Simulation summary

## BaGa<sub>2</sub>Se<sub>2</sub>Te<sub>2</sub> in Cccm
WC results
enthalpy of formation: -0.9 eV/atom